{"compound": "anatase (titanium dioxide)", "system": "Cu_Ti, charge 0, spin 3/2, about C2v symmetry, nucleus: Ti with 6 O at 1.81 to 2.10 Å, 3.15 Å from the atom with the most spin, mean of 2 alike", "method": "DD-PBE0 on HSE06 geometries", "remark": "hardly checked against measurements for such a metal; a lower, rearranged state exists", "isotropic part of the ⁴⁷Ti hyperfine tensor [MHz]": 1.40, "axial component of the ⁴⁷Ti hyperfine tensor, (A∥ − a_iso)/2 [MHz]": -0.14}
{"compound": "tetragonal strontium titanate", "system": "Cu_Ti, charge -1, spin 1, about C1 symmetry, nucleus: Ti with 6 O at 1.91 to 2.01 Å, 3.9 Å from the atom with the most spin, mean of 3 alike", "method": "DFT-HSE06", "remark": "hardly checked against measurements for such a metal; some of the distortion may be the host's own", "isotropic part of the ⁴⁷Ti hyperfine tensor [MHz]": -4.33, "axial component of the ⁴⁷Ti hyperfine tensor, (A∥ − a_iso)/2 [MHz]": -0.91}
{"compound": "monoclinic HfO2", "space_group": "P21/c", "system": "interstitial Ti, charge +3, spin 1/2, about C1 symmetry, nucleus: Ti with 6 O at 1.89 to 2.67 Å and 2 Hf at 2.57 to 2.69 Å, part of the defect and with the most spin", "method": "DD-PBE0 on HSE06 geometries", "remark": "transition-metal guests' couplings missed their lab check; much of the isotropic part may be the PAW potential's error; the orbital term is left out, and may be large", "isotropic part of the ⁴⁷Ti hyperfine tensor [MHz]": 16.6}
{"compound": "4H-silicon carbide", "space_group": "P63mc, No. 186", "system": "Ti_Si-V_Si, 4H polytype, charge -2, spin 1, on the hexagonal site of Si and the quasi-cubic site of Si, about Cs symmetry, nucleus: Ti with 4 C at 1.85 to 2.10 Å, part of the defect, 4.4 Å from the atom with the most spin", "method": "DFT-HSE06", "remark": "transition-metal guests' couplings missed their lab check", "isotropic part of the ⁴⁷Ti hyperfine tensor [MHz]": 0.15, "axial component of the ⁴⁷Ti hyperfine tensor, (A∥ − a_iso)/2 [MHz]": 0.09}
{"compound": "beta-Si3N4", "space_group": "P63/m", "system": "Ti on Si's site next to a vacancy of N, charge -3, spin 1, on the N site with 3 Si at a mean 1.74 Å, about Cs symmetry, nucleus: Ti with 3 N at 2.02 to 2.11 Å and 2 Si at 2.48 Å, part of the defect and with the most spin", "method": "DD-PBE0 on HSE06 geometries", "remark": "transition-metal guests' couplings missed their lab check; the ground state is unsure; much of the isotropic part may be the PAW potential's error; the orbital term is left out, and may be large", "isotropic part of the ⁴⁷Ti hyperfine tensor [MHz]": 14.8}
{"compound": "GaN (gallium nitride)", "system": "Ti_Ga, charge 0, spin 1/2, about Cs symmetry, nucleus: Ti with 4 N at 1.99 to 2.04 Å, part of the defect and with the most spin", "method": "DD-PBE0 on HSE06 geometries", "remark": "transition-metal guests' couplings missed their lab check; much of the isotropic part may be the PAW potential's error; the orbital term is left out, and may be large", "isotropic part of the ⁴⁷Ti hyperfine tensor [MHz]": 33.9}
{"compound": "rutile tin dioxide", "system": "Ti_Sn, charge +1, spin 1/2, about C2v symmetry, nucleus: Ti with 6 O at 1.85 to 2.21 Å, part of the defect, 2.21 Å from the atom with the most spin", "method": "DFT-HSE06", "remark": "transition-metal guests' couplings missed their lab check", "isotropic part of the ⁴⁷Ti hyperfine tensor [MHz]": 2.34, "axial component of the ⁴⁷Ti hyperfine tensor, (A∥ − a_iso)/2 [MHz]": -0.12}